Simulation summary

We ran LAK on r2SCAN geometries on an O atom (bonded to 2 In and 1 Ga; 2.83 Å from the defect) at an O vacancy holding one H (charge -1; as H on metal; the missing O was bonded to 2 In and 2 Zn; nearest metals Zn at 2.1 Å, In at 2.2 Å, In at 2.3 Å, Zn at 2.3 Å and Ga at 3.4 Å) in InGaZnO4 (amorphous, low density, 5.24 g/cm³) (remark: such values missed their lab check; a learned potential made the glass; it may ionize in a larger cell; metals trap two of the electrons, and in HSE06 such forms are almost never as stable as charge +1) and found that its ¹⁷O quadrupole coupling constant (C_Q) is 4.80 MHz.